Simulation summary

Crystal  System  Functional  Remark  Energy of the heaped or upright form less the flat-lying form [eV]
Au_6 cluster on α-cristobalite SiO₂(101) with 4.9 single silanols per nm²  unreacted on the surface  GGA-PBEsol  the same calculation in r2SCAN+rVV10 missed its lab check; the flat form isn't level  -0.52
a 5-atom Cu cluster on Ru(0001)  unreacted with the surface  r2SCAN+rVV10  this method missed its lab check  1.05
a 3-atom Al cluster on θ-TaN(0001), with a full layer of NH in the places of the next N  unreacted with the surface  r2SCAN+rVV10  this method missed its lab check; the program warned about an electronic state; the slab's magnetism may be an artefact; an idealized termination  0.04
a 4-atom Ta cluster on Si(111), with one CH3 on each top Si atom  unreacted with the surface  HSE06+D3(BJ)//r2SCAN+rVV10  the same calculation in r2SCAN+rVV10 missed its lab check; may include a change of the surface itself; rests on an intact structure that is metastable against reacting with the surface  -1.01
rhenium cluster (n = 5) on a bare alpha-phase Al₂O₃(0001) substrate  unreacted on the surface  GGA-PBEsol  the same calculation in r2SCAN+rVV10 missed its lab check; the flat form isn't level  -0.70
Rh_6 on single-layer MoS₂  unreacted on the surface  rev-vdW-DF2  the same calculation in r2SCAN+rVV10 missed its lab check; the flat form isn't level  -0.41
adsorbed Ru4 cluster on otherwise adsorbate-free wurtzite ZnO(101̄0)  unreacted on the surface  HSE06+D3(BJ)//r2SCAN+rVV10  the same calculation in r2SCAN+rVV10 missed its lab check; the program warned about an electronic state; its magnetic state differs between methods  -0.02
nickel cluster (n = 4) on a bare TiN(111) substrate with an titanium-terminated surface  unreacted on the surface  RPBE  the same calculation in r2SCAN+rVV10 missed its lab check; the program warned about an electronic state; the slab's magnetism may be an artefact  1.63
Rh_4 cluster adsorbed on Ir(111)  unreacted on the surface  r2SCAN+rVV10  this method missed its lab check; a larger cell may hold a lower, longer shape  1.41
Ag_4 adsorbed on a 2D h-BN monolayer  unreacted on the surface  RPA@PBEsol//r2SCAN+rVV10  not checked against measurements; its convergence wasn't tested  -0.13
Cu_2/H:Ge(100)-(2×1), each dimer atom singly H-capped  unreacted on the surface  GGA-PBEsol  the same calculation in r2SCAN+rVV10 missed its lab check; rests on an intact structure that is metastable against reacting with the surface  0.75
a 5-atom W cluster on bare TaC(100)  unreacted with the surface  GGA-PBEsol  the same calculation in r2SCAN+rVV10 missed its lab check  -0.52